With DFT (r2SCAN), we obtain for In$_{7}$Te (#225) (uniaxially strained by -0.75% along [110]) (remark: doubtful: the k-mesh, or the interpolation on it, may be too coarse) a theoretical density of 6.967 g/cc, a ⟨d$_{NN}$⟩ of 3.375 Å, a minimum first-shell distance around In of 3.375 Å, a longest center-to-vertex distance in the In coordination polyhedron of 3.407 Å and an average transverse strain of 0.291 %.

Calculations on ScZrNO$_{2}$ (#74) with hybrid DFT (HSE06) yield an enthalpy of formation of -2.73 eV per atom.